Simulation summary

r2SCAN gives AuPtSc2SiSb (R3m) a net magnetic moment μ of 0.00 Bohr magnetons per atom.
PBE0 gives MoBO3 (R-3c) a net magnetic moment μ of 0.00 Bohr magnetons per atom.